Simulation summary

Crystal  Space group  Theory  Result
monoclinic PdCsTe  C2/m, #12  r2SCAN+rVV10  unscreened plasma energy of free electrons 2.82 eV; least unscreened plasma energy over polarisations 0.19 eV; lowest plasmon 2.11 eV; width of clear window above plasmon 0.00 eV; sunlight absorbed by an opaque piece 70 %; daylight through a 10 nm film 83 %
tetragonal Sn2Au2Ba  I4/mmm, #139  DFT (r2SCAN)  unscreened plasma energy of free electrons 5.77 eV; least unscreened plasma energy over polarisations 4.01 eV; lowest plasmon 11.41 eV; plasmonic quality −ε1/ε2 at 633 nm 0.72; sunlight absorbed by an opaque piece 36 %; daylight through a 10 nm film 41 %
rhombohedral AlMg3Sc4  R-3m, #166  DFT (r2SCAN)  unscreened plasma energy of free electrons 3.08 eV; least unscreened plasma energy over polarisations 2.91 eV; lowest plasmon 12.57 eV; plasmonic quality −ε1/ε2 at 633 nm 0.21; sunlight absorbed by an opaque piece 43 %; daylight through a 10 nm film 26 %
AgAu5  Cm  DFT (r2SCAN)  unscreened plasma energy of free electrons 8.31 eV; least unscreened plasma energy over polarisations 7.91 eV; lowest plasmon 21.92 eV; plasmonic quality −ε1/ε2 at 633 nm 3.8; sunlight absorbed by an opaque piece 20 %; daylight through a 10 nm film 54 %
monoclinic AlGaY  C2/m, #12  DFT (r2SCAN)  unscreened plasma energy of free electrons 3.83 eV; least unscreened plasma energy over polarisations 3.45 eV; lowest plasmon 14.23 eV; sunlight absorbed by an opaque piece 44 %; daylight through a 10 nm film 20 %; width of hyperbolic range 0.00 eV
tetragonal Pd2CaSiAs  I4mm, #107  DFT (r2SCAN)  unscreened plasma energy of free electrons 4.45 eV; least unscreened plasma energy over polarisations 3.82 eV; lowest plasmon 14.45 eV; plasmonic quality −ε1/ε2 at 633 nm 0.11; sunlight absorbed by an opaque piece 48 %; daylight through a 10 nm film 40 %
tetragonal Al2Rh3Mn  P4/mmm, #123  DFT (r2SCAN)  unscreened plasma energy of free electrons 3.88 eV; least unscreened plasma energy over polarisations 2.34 eV; lowest plasmon 19.26 eV; plasmonic quality −ε1/ε2 at 633 nm 0.07; sunlight absorbed by an opaque piece 44 %; daylight through a 10 nm film 26 %
orthorhombic AuNb2N  Cmcm, #63  DFT (r2SCAN)  unscreened plasma energy of free electrons 3.79 eV; least unscreened plasma energy over polarisations 2.12 eV; lowest plasmon 14.92 eV; sunlight absorbed by an opaque piece 40 %; daylight through a 10 nm film 18 %; width of hyperbolic range 0.00 eV
tetragonal Ga4AuRh5  P4/mmm, #123  DFT (r2SCAN)  unscreened plasma energy of free electrons 4.28 eV; least unscreened plasma energy over polarisations 3.57 eV; lowest plasmon 18.40 eV; sunlight absorbed by an opaque piece 44 %; daylight through a 10 nm film 24 %; width of hyperbolic range 0.00 eV
monoclinic Pd3NiSi4  P2_1/m, #11  DFT (r2SCAN)  unscreened plasma energy of free electrons 5.07 eV; least unscreened plasma energy over polarisations 4.39 eV; lowest plasmon 20.04 eV; sunlight absorbed by an opaque piece 45 %; daylight through a 10 nm film 25 %; width of hyperbolic range 0.00 eV
monoclinic InZn3Sr2  Cm, #8  DFT (r2SCAN)  unscreened plasma energy of free electrons 3.48 eV; least unscreened plasma energy over polarisations 2.67 eV; lowest plasmon 10.91 eV; plasmonic quality −ε1/ε2 at 633 nm 0.48; sunlight absorbed by an opaque piece 38 %; daylight through a 10 nm film 28 %
Nb5GaSi2  I4/mcm  DFT (r2SCAN)  unscreened plasma energy of free electrons 2.70 eV; least unscreened plasma energy over polarisations 2.61 eV; lowest plasmon 19.64 eV; sunlight absorbed by an opaque piece 44 %; daylight through a 10 nm film 22 %; width of hyperbolic range 0.00 eV
cubic InSc3  -  DFT (r2SCAN)  unscreened plasma energy of free electrons 2.75 eV; lowest plasmon 12.86 eV; plasmonic quality −ε1/ε2 at 633 nm 0.50; sunlight absorbed by an opaque piece 45 %; daylight through a 10 nm film 39 %; mean interband ε2 from 800 to 2500 nm 33
tetragonal AlMn6Si  P4/mmm, #123  DFT (r2SCAN)  unscreened plasma energy of free electrons 3.27 eV; least unscreened plasma energy over polarisations 3.19 eV; lowest plasmon 18.93 eV; sunlight absorbed by an opaque piece 46 %; daylight through a 10 nm film 21 %; width of hyperbolic range 0.00 eV
orthorhombic SnPdSe2  Pmn2_1, #31  DFT (r2SCAN)  unscreened plasma energy of free electrons 2.36 eV; least unscreened plasma energy over polarisations 1.30 eV; lowest plasmon 18.14 eV; sunlight absorbed by an opaque piece 49 %; daylight through a 10 nm film 23 %; width of hyperbolic range 0.13 eV
hexagonal Al6CuSi2  P-62m, #189  DFT (r2SCAN)  unscreened plasma energy of free electrons 6.73 eV; least unscreened plasma energy over polarisations 6.12 eV; lowest plasmon 17.01 eV; plasmonic quality −ε1/ε2 at 633 nm 0.38; sunlight absorbed by an opaque piece 24 %; daylight through a 10 nm film 8 %
rhombohedral Y8P3OSe4  R-3m, #166  DFT (r2SCAN)  unscreened plasma energy of free electrons 3.26 eV; least unscreened plasma energy over polarisations 2.61 eV; lowest plasmon 16.69 eV; plasmonic quality −ε1/ε2 at 633 nm 0.20; sunlight absorbed by an opaque piece 54 %; daylight through a 10 nm film 73 %
tetragonal Ga2RhMn  P4/mmm, #123  DFT (r2SCAN)  unscreened plasma energy of free electrons 4.07 eV; lowest plasmon 15.97 eV; plasmonic quality −ε1/ε2 at 633 nm 0.03; sunlight absorbed by an opaque piece 39 %; daylight through a 10 nm film 21 %; mean interband ε2 from 800 to 2500 nm 51
tetragonal GaLa2SrN  P4/mmm, #123  r2SCAN+rVV10  unscreened plasma energy of free electrons 2.29 eV; lowest plasmon 10.92 eV; sunlight absorbed by an opaque piece 52 %; daylight through a 10 nm film 31 %; width of hyperbolic range 0.00 eV; mean interband ε2 from 800 to 2500 nm 19
rhombohedral ZrSc2N2  R-3m, #166  DFT (r2SCAN)  unscreened plasma energy of free electrons 2.56 eV; least unscreened plasma energy over polarisations 1.23 eV; lowest plasmon 14.13 eV; plasmonic quality −ε1/ε2 at 633 nm 0.20; sunlight absorbed by an opaque piece 43 %; daylight through a 10 nm film 36 %
trigonal IrMgLaO6  P312, #149  DFT (r2SCAN)  unscreened plasma energy of free electrons 1.16 eV; least unscreened plasma energy over polarisations 1.03 eV; lowest plasmon 0.77 eV; width of clear window above plasmon 0.36 eV; sunlight absorbed by an opaque piece 69 %; daylight through a 10 nm film 40 %
tetragonal Sn4AlAg3Ba2  P-4m2, #115  DFT (r2SCAN)  unscreened plasma energy of free electrons 4.34 eV; least unscreened plasma energy over polarisations 2.18 eV; lowest plasmon 11.32 eV; sunlight absorbed by an opaque piece 45 %; daylight through a 10 nm film 26 %; width of hyperbolic range 0.05 eV
cubic Mn4K3F12  Im-3m, #229  r2SCAN+U  unscreened plasma energy of free electrons 1.82 eV; lowest plasmon 1.38 eV; width of clear window above plasmon 6.87 eV; sunlight absorbed by an opaque piece 76 %; daylight through a 10 nm film 100 %; mean interband ε2 from 800 to 2500 nm 0.56
NbPt14Zn  P4/mmm  DFT (r2SCAN)  unscreened plasma energy of free electrons 4.52 eV; least unscreened plasma energy over polarisations 3.94 eV; plasmonic quality −ε1/ε2 at 633 nm 0.54; sunlight absorbed by an opaque piece 27 %; daylight through a 10 nm film 13 %; width of hyperbolic range 0.00 eV